Calculated properties

Calculations on Li₂SrCaGa₂N₄ in P2₁/c (site: Sr) with an estimate of Ce³⁺'s light (r2SCAN+U ΔSCF and a learned potential's force constants) yield an estimated Stokes shift for trivalent cerium of 0.23 eV and an estimated PL linewidth of each Ce(III) doublet component at T = 300 K of 197 meV.

With r²SCAN, we obtain for Mg5Ag9 in Cm (no spin) a crystallographic density Dx of 7.31 g/cm^3, a cohesive energy (E_coh) of 2.60 eV atom⁻¹ and a total DOS at the Fermi energy of 0.272 per eV per atom.

Calculations on GeAs₂O₇ in P-1 with r²SCAN yield a magnetic moment of 0.00 Bohr magnetons per atom.

With r²SCAN, we obtain for TiGeSi in Fdd2 a crystallographic density Dx of 5.52 g/cm^3, an energy relative to competing phases of 97 meV/atom, a cohesive energy (E_coh) of 4.84 eV atom⁻¹ and a total DOS at the Fermi energy of 0.36 per eV per atom.

With r²SCAN, we obtain for La2Si2O7 in P21/c a crystallographic density Dx of 4.64 g/cm^3 and a cohesive energy (E_coh) of 6.80 eV atom⁻¹. As measured, La2Si2O7 (monoclinic, P21/c) has a density of 4.85 g/cm³.

Calculations on the P_{S} defect in neodymium beryllium aluminum sulfide Nd₃BeAlS₇ in P6₃ with r2SCAN, against HSE06's band edges (remark: 4f levels left out) yield an EC − ED of 2.10 eV, a depth of the impurity acceptor level above the top of the valence band of 0.86 eV and a min(ET − EV, EC − ET) for the deepest defect level of 0.86 eV.

With r2SCAN+rVV10, we obtain for the (130) surface plane of strontium bismuth oxide Sr₂BiO₄ in Pbam a work function Φ of 4.56 eV.

Calculations on the potassium dysprosium copper sulfide K₂Dy₄Cu₄S₉ in C2/m with r²SCAN yield a crystallographic density Dx of 5.26 g/cm^3 and an energy relative to competing phases of 2 meV/atom.

With HSE06, we obtain for Cd₂SnGeN₄ in I-42m a calculated electronic band gap of 0.79 eV.

Calculations on BiHgF8 in P-1 with HSE06+D3 yield a calculated smallest direct gap of 2.70 eV, a calculated fundamental gap including spin–orbit effects of 2.70 eV, a crystallographic density Dx of 5.81 g/cm^3 and an energy relative to competing phases of 57 meV/atom.

Calculations on Li₄TeO₅ in P-1 with HSE06 yield a calculated electronic band gap of 4.95 eV.

With r²SCAN, we obtain for the scandium vanadium carbide Sc₃V₆C₈ in P-31m a modulus of rigidity (G) of 168 GPa and a Young's modulus of elasticity of 396 GPa.

Calculations on AuSbTeO₆ in C2 with r²SCAN yield a V/N of 15.2 Å³/atom.

With r²SCAN, we obtain for BaLaY4O8 in Pmn21 a surface energy γ of the lowest-energy face in its most stable termination of 0.58 J/m2 and a work function of the most stable termination of the lowest-energy surface of 1.86 eV.

Calculations on TaMo₇Ge₈Si₈ in P4mm with r²SCAN yield a modulus of rigidity (G) of 138 GPa and a Young's modulus of elasticity of 331 GPa.

Calculations on the thorium hafnium oxide ThHfO₄ in C2/c with r2SCAN+rVV10 yield an enthalpy of formation of -4.00 eV atom⁻¹.

With r²SCAN, we obtain for the (10-11) surface plane of MAX-phase Zr₂InN a surface energy of 1.58 J/m2.

Calculations on Cr₃C₆Sb₂Te₂ in P-3m1 with r²SCAN (remark: the magnetic order is undecided) yield a magnetic moment of 0.23 Bohr magnetons per atom.

Calculations on NaSnP in P63mc (scheme: MBD-FI, parts: layers) with HSE06+MBD-FI (on r2SCAN+rVV10's structures) (remark: unreliable with an alkali metal) yield an exfoliation energy E_exf from HSE06 with the MBD-FI dispersion correction of 77.5 meV Å⁻².

Calculations on Nb40W8Os16O in P-4m2 (no spin) with r²SCAN yield an enthalpy of formation of -0.28 eV atom⁻¹.

Calculations on the (10-12) surface plane of ZnGaIO₆ in P321 with r2SCAN+rVV10 (remark: a learned potential puts a cut that couldn't be used 0.22 J/m² lower) yield a semi-local DFT electron affinity (EA) of 5.80 eV and a depth of the valence band maximum below the vacuum level in semilocal DFT of 8.08 eV.

Calculations on the (001) surface plane of HgCdZn(SH)S₂Cl in P-1 with HSE06, as a correction to r2SCAN+rVV10 (remark: about 1.2 eV less on a face of like energy) yield a HSE06 ionization potential of the most stable surface of 7.59 eV and an EA (HSE06) of 5.08 eV.

Calculations on the silver gallium sulfide AgGa₅S₈ in P-4 with r2SCAN+rVV10 yield a magnetic moment of 0.00 Bohr magnetons per atom.

With HSE06, we obtain for the magnesium nickel oxide MgNi₂O₃ in Immm a V/N of 9.1 Å³/atom.